Within r²SCAN on r²SCAN+rVV10 geometries, a surface O atom (bonded to H and Hf, and to Hf of the adsorbate; accepting an H bond from O; 0.3 Å below the adsorbate-free surface's top heavy atom) beside intact adsorbed Hf(NEtMe)4 on hydroxylated monoclinic HfO2(-111), with 2.3 terminal OH, 2.3 bridging OH and 2.3 H2O per nm² (coverage 0.76 per nm²) (remark: at best metastable, as a reacted form is lower; a bond of the surface opens) is found to have a net Bader charge of the oxygen atom in the ground state of -1.33 e and a net Bader charge of the core-ionized oxygen atom, core-hole charge included of -0.85 e.

A surface O atom (bonded to Si, and to Sb of the adsorbate; 0.4 Å below the adsorbate-free surface's top heavy atom) beside the adsorbed product of the step O-H* + SbBr3 → O-SbBr2* + HBr on OH-terminated α-cristobalite SiO₂(101) bearing 4.9 single Si–OH groups per square nanometer (coverage 0.61 × 10¹⁴ cm⁻²) was studied in r²SCAN on r²SCAN+rVV10 geometries (remark: the product may have lower forms; less sure, as electrons probably drifted into a level that the hole pulls down), where its net Bader charge of the core-ionized oxygen atom, core-hole charge included equals -0.86 e.